Calculated properties

At the DFT (LDA) level, WMoSe4 [P-6m2] (+2% biaxial strain in the (0001) plane, other dimensions held) shows a hole conductivity effective mass (directional harmonic mean) of 0.807 m₀, a total energy per atom referenced to zero strain of 10.95 meV per atom and a mean biaxial stress (tension positive) of 4.510 GPa.